Calculated properties

Q: What does DFT (r2SCAN) give for He_i at the 90° Si-core Shockley partial in the basal plane of hexagonal SiC (silicon carbide) in P63mc (4H polytype, Burgers vector 1/3⟨1-100⟩, line along ⟨11-20⟩, glide plane (0001), core structure: glide set, with the single-period reconstruction, one defect per 12.3 Å of line)?
A: The distance between helium and its closest atom in the bulk, charge 0 is 2.01 Å, the Löwdin atomic charge on He in the bulk (q = 0) is 0.11 e and the relaxation volume in the bulk, charge state 0 is 3.5 Å3.

Task: estimate the TASK result for a Ga vacancy near the Al2O3/Ga-terminated GaAs(001) interface (3.2 Å into the GaAs from interface 1, the upper cation-terminated (001) face of GaAs against Al2O3, at a site bonded to 4 As) (remark: one site in one model; one charge is only metastable; includes a wider rearrangement of the stack; the defect moves or rebonds away from this site; not converged with the cell's size; the same calculation in HSE06 missed its lab check).
Answer: trap energy ET − EV for the +2/+1 transition, with respect to the GaAs valence band -0.19 eV

Q: What does PBEsol (partly with r2SCAN force constants) + T-matrix and Boltzmann transport give for C on O's site in monoclinic ZrO2 in P21/c (threefold O site, charge -2, no free-carrier scattering, 1e20 defects/cm³) (remark: the same calculation in r2SCAN missed its lab check on dopants that give free carriers; the host's anharmonic force constants fit less well than usual)?
A: The avg. phonon-defect scattering rate (ΔM only, f = 1.5 THz) is 0.0012 ns⁻¹, the avg. phonon-defect scattering rate (ΔM only, f = 2 THz) is 0.0040 ns⁻¹, the avg. phonon-defect scattering rate (ΔM only, f = 3 THz) is 0.029 ns⁻¹, the avg. phonon-defect scattering rate (ΔM only, f = 4 THz) is 0.45 ns⁻¹, the avg. phonon-defect scattering rate (ΔM only, f = 6 THz) is 2.2 ns⁻¹ and the avg. phonon-defect scattering rate (ΔM only, f = 8 THz) is 12 ns⁻¹.

Q: What does PBE0-D3(BJ)/SMD//B3LYP-D4 give for the aqueous cleavage of the Ge-Ge bond of Ge(OH)-Ge at a corner of a ten-atom cage cut from germanium and capped with H, as on a (111) face (a cluster model of germanium) by F⁻ (3 further explicit waters, etchant at 1 mol/L, direct path with no adduct) (remark: this method missed its lab check; the change with temperature is unreliable; ωB97M-V's barriers for Ge and SiGe are far above those from measured etch rates)?
A: The log₁₀(k_TST/s⁻¹) per bond (80 °C, [etchant] = 1 M) is -9.6.